| crystal | space group | case | theory | remark | result |
|---|---|---|---|---|---|
| CuAu-type CuGaSe2 | - | zinc-for-gallium substitution, on 1 of 8 sublattice sites | PW91 | doubtful: it includes the strain energy of another functional's geometry | substitution energy 0.01 eV |
| hexagonal AsB | P63/mmc, no. 194 | ultrathin sheet, 2-layer slab | rev-vdW-DF2 | - | electron affinity 4.87 eV |
| 1T-Se2Sn | - | ultrathin sheet, 1L | r2SCAN+D3(BJ) | - | cleavage energy 0.29 J/m2 |
| orthorhombic ordered Cd0.5Hg0.5S0.125Se0.125Te0.75 | Pmm2, no. 25 | - | Stillinger-Weber (force field) | - | volume 31.8 Å³/atom |
| HgTe | F-43m | Bi substituting for Te, 25% Bi | r2SCAN+D3(BJ) | - | theoretical gap between filled and empty levels 0.000 eV |
| monoclinic H4N2SeZn | P21, no. 4 | indium-for-zinc substitution, on 1 of 4 sublattice sites | PET-OMat-S (machine-learned potential) | - | substitution energy 0.77 eV |
| beta-NaFeO2-type MgN2Si | - | - | BLYP | - | volume 11.2 Å³/atom |
| orthorhombic CoKO2 | Cmme, no. 67 | neutral vacancy on the cobalt sublattice, supercell size: 32 atoms | LDA | - | largest shift of a host atom 0.550 Å |